Computed values

MACE-MPA-0 (machine-learned potential) gives iron(III) arsenate (Cmcm) a Voigt–Reuss–Hill shear modulus of 48.74 GPa and a Hill-averaged Young's modulus of 122.5 GPa.

LDA gives a sheet of AuAlSe2 (+3% biaxial strain in its plane) (remark: doubtful) an IP of 5.55 eV.